When CaCu2Sn [Fm-3m] is calculated with DFT (r2SCAN), the magnetization M is 0.00 μ_B/atom.
We ran DFT-PBE on Y4Pt3As4 [#44] and found that its calculated band gap Eg is 0.00 eV.
When NaMnPd2O6 [C2/m] is calculated with hybrid DFT (HSE06), the volume is 13.3 Å^3/atom.
When calcium hexafluoroplatinate [#148] is calculated with DFT-PBE, the density is 4.41 g/cc, the energy relative to competing phases is -117 meV/atom and the cohesion energy is 4.17 eV atom⁻¹. Experimentally, it has a density of 4.86 g/cm³ (LiSbF6 type, powder).
We ran r²SCAN+U+rVV10 on Ag7V2O2Cl9 [#71] and found that its largest local moment is 1.60 μB, its Js is 0.00 T, its spin polarization ratio at the Fermi energy (absolute value) is 0.0 % and its energy of the lowest non-ferromagnetic order relative to the ferromagnetic state is -7.1 meV per magnetic atom.
We ran r²SCAN+U+rVV10 on MnZrBr6 [R-3] and found that its heat of formation is -1.42 eV atom⁻¹.
When Hg2As3I [#15] is calculated with r²SCAN+D4, the volume is 26.9 Å^3/atom.
When MnSnAs2 [#122] is calculated with DFT (r2SCAN), the magnetization M is 0.00 μ_B/atom.